Calculated properties

| compound | symmetry | functional | result |
|---|---|---|---|
| 12R-Ba$_{4}$ZrRu$_{3}$O$_{12}$ | - | r2SCAN meta-GGA | mean Ba Bader volume 22.3 Å^3; mean Zr Bader volume 9.8 Å^3; mean Ru Bader volume 10.3 Å^3; mean O Bader volume 12.6 Å^3 |
| ScCu$_{2}$Ga | P6$_{3}$/mmc | r2SCAN meta-GGA | mean Sc Bader volume 11.0 Å^3; mean Cu Bader volume 16.1 Å^3; mean Ga Bader volume 17.3 Å^3 |
| Ca3Cu4Sn7 | C2/m | r2SCAN meta-GGA | mean Ca Bader volume 14.6 Å^3; mean Cu Bader volume 18.6 Å^3; mean Sn Bader volume 27.8 Å^3 |
| La$_{3}$CoTe | P6$_{3}$/m | r²SCAN+rVV10 | mean La Bader volume 27.9 Å^3; mean Co Bader volume 20.9 Å^3; mean Te Bader volume 38.5 Å^3 |
| KCu5V3O13 | P-1 | r²SCAN+U | mean K Bader volume 18.5 Å^3; mean Cu Bader volume 9.5 Å^3; mean V Bader volume 7.5 Å^3; mean O Bader volume 13.6 Å^3 |
| SmMnSi | P4/nmm | r2SCAN meta-GGA | mean Sm Bader volume 21.2 Å^3; mean Mn Bader volume 14.1 Å^3; mean Si Bader volume 25.5 Å^3 |
| Mn$_{2}$P$_{5}$O$_{15}$ | P2/c | r²SCAN+U | mean Mn Bader volume 9.1 Å^3; mean P Bader volume 2.8 Å^3; mean O Bader volume 15.9 Å^3 |
| Ti2Co5ZnB2 | P4/mbm | r2SCAN meta-GGA | mean Ti Bader volume 9.1 Å^3; mean Co Bader volume 11.8 Å^3; mean Zn Bader volume 11.6 Å^3; mean B Bader volume 7.8 Å^3 |